DFT results

crystal, symmetry, functional, result
Na2PtGe, Cmcm, r2SCAN, V/N 21.8 Å³/atom
BiSbBr2, C2/m, vdW-DF-cx, magnetic moment per atom 0.00 Bohr magnetons per atom
Ni2In-type dirubidium sulfide, -, a fit to the RPA's screening (on r2SCAN's bands), inverse screening radius 1.21 Å⁻¹
RbK5Na4Lu14O26, Pm, r2SCANh, magnetic moment per atom 0.00 Bohr magnetons per atom